Within r2SCAN+U, Li3Ni3O3F5 [Cm] is found to have a volume of 10.0 Å3/atom.

Cr2P5O15 [P2/c] was studied in r2SCAN+U, where its volume equals 12.3 Å3/atom.

AgSbTe [C2/m, no. 12] was studied in r2SCAN+rVV10, where its volume equals 26.6 Å3/atom.

BaMgAuGa2 intermetallic [Imm2, no. 44] was studied in r²SCAN, where its volume equals 23.6 Å3/atom.

Within r2SCAN+rVV10, RbRhPuS3 (rubidium rhodium plutonium sulfide) [P2_1/m, no. 11] is found to have a volume of 26.1 Å3/atom.

Within r2SCAN+rVV10, Ba2CaPd4Sb3 [P-4m2] is found to have a volume of 24.6 Å3/atom.

Within r²SCAN, Ca4CuAl3 intermetallic [Pmm2, no. 25] is found to have a volume of 27.1 Å3/atom.

Within r²SCAN, YAu3Si2 (yttrium gold silicide) [C2/m, no. 12] is found to have a volume of 18.9 Å3/atom.

Cu2PdSn [P4/mmm] was studied in r²SCAN, where its volume equals 14.7 Å3/atom.

Within r2SCAN+rVV10, Ba4BiOTe [Cmcm, no. 63] is found to have a volume of 36.2 Å3/atom.

Y5Sc4Ir4 intermetallic [I4/m, no. 87] was studied in r²SCAN, where its volume equals 22.7 Å3/atom.

CuCoTeO6 [Pc, no. 7] was studied in r2SCAN+U, where its volume equals 10.0 Å3/atom.

Within r2SCAN+rVV10, CsLiAc2S4 (cesium lithium actinium sulfide) [Cmcm, no. 63] is found to have a volume of 30.1 Å3/atom.

Within r²SCAN, CrAu5 intermetallic [Amm2, no. 38] is found to have a volume of 17.2 Å3/atom.

Li2NpSn3Se6 (lithium neptunium tin selenide) [C2/m, no. 12] was studied in r2SCAN+rVV10, where its volume equals 25.1 Å3/atom.

Mg2NiGa6 intermetallic [C2/m, no. 12] was studied in r²SCAN, where its volume equals 16.8 Å3/atom.

C14H16MnN2O6 [P2_1/c, no. 14] was studied in r2SCAN+rVV10, where its volume equals 9.2 Å3/atom.

Within r²SCAN, Ni6CuGa3 intermetallic [P2_1/m, no. 11] is found to have a volume of 11.4 Å3/atom.

Rb2BiTeO6 [R-3m, no. 166] was studied in r²SCAN, where its volume equals 16.5 Å3/atom.

Within r²SCAN, ordered Ti3Ga0.25Al0.75 [Pmmm, no. 47] is found to have a volume of 16.7 Å3/atom.

Within r2SCAN+U, Li5NiF8 (lithium nickel fluoride) [Cmmm, no. 65] is found to have a volume of 9.6 Å3/atom.

TlNpSnSe3 [P21/m] was studied in r2SCAN+rVV10, where its volume equals 30.3 Å3/atom.

Within r²SCAN, PdAu6 intermetallic [R-3m, no. 166] is found to have a volume of 17.2 Å3/atom.

Within r2SCAN+rVV10, Cs5TlI6 (cesium thallium iodide) [C2/m, no. 12] is found to have a volume of 53.8 Å3/atom.